First-principles data

When P incorporated on the C sublattice (P_C) (next to 1 Nb and 3 Si) in trigonal NbSi2C3 (space group P3m1) (1 out of 12) is calculated with RPBE, the DOS within ~0.4 eV of E_F is 0.317 states/eV per atom.
We ran PBEsol on monoclinic HfTiMo2Si4 (space group Pm) and found that its DOS within ~0.4 eV of E_F is 0.660 states/eV per atom.
We ran optB88-vdW on trigonal Nb2SSe3 (space group P3m1) (remark: doubtful) and found that its DOS within ~0.4 eV of E_F is 0.714 states/eV per atom.
When As incorporated on the Si sublattice (As_Si) (next to 1 Co and 3 Ni) in trigonal Co2NiSi6 (space group P-3m1) (with 16.7% arsenic) is calculated with optB88-vdW, the DOS within ~0.4 eV of E_F is 0.281 states/eV per atom.
When Fe incorporated on the Pt sublattice (Fe_Pt) in trigonal PtCuAl3 (space group P3m1) (+2% biaxial strain in the (0001) plane, 1/9 doping) is calculated with PBE, the DOS within ~0.4 eV of E_F is 0.226 states/eV per atom.
When I incorporated on the Te sublattice (I_Te) (site 4 of 4) in trigonal MoSTe (space group P3m1) (with 8.33% iodine) is calculated with PBE+D3(BJ), the DOS within ~0.4 eV of E_F is 0.177 states/eV per atom.
We ran LDA on a sheet of TaWTeS3 and found that its DOS within ~0.4 eV of E_F is 0.487 states/eV per atom.
When a neutral H interstitial in PdAu (space group R-3m) (32-atom cell) is calculated with PBEsol, the DOS within ~0.4 eV of E_F is 0.586 states/eV per atom.